When ordered Zn0.5Cd0.5S0.25Se0.5Te0.25 (space group Amm2) is calculated with LDA, the B0 is 61 GPa.

We ran PET-OMat-S (machine-learned potential) on Na2LiAlI4 (space group I4/mmm) and found that its B0 is 15 GPa.

When WTiS3Te (space group P3m1) is calculated with HSE06+D3(BJ), the B0 is 65 GPa.

We ran r²SCAN on MoSi2C3 (space group I-4m2) and found that its B0 is 221 GPa.

We ran HSE06 on SrPd2SiAs (space group I4mm) and found that its B0 is 100 GPa.

When BaGeF (space group R-3m) is calculated with SevenNet-l3i5 (machine-learned potential), the B0 is 46 GPa.

When Ca2MgS3 (space group P-3m1) is calculated with PBEsol, the B0 is 66 GPa.

When Mg3Y2Hf (space group P4/mmm) is calculated with MACE-MPA-0 (machine-learned potential), the B0 is 48 GPa.

We ran PET-OMat-S (machine-learned potential) on SnFe3Ge2 (space group P6/mmm) and found that its B0 is 104 GPa.

When Tl4GeBi2S (space group I-42m) is calculated with SevenNet-l3i5 (machine-learned potential), the B0 is 37 GPa.

When BaS2O6 (space group R3) is calculated with rVV10, the B0 is 7 GPa.

When ZnMnP (space group P4/nmm) is calculated with MACE-MPA-0 (machine-learned potential), the B0 is 135 GPa.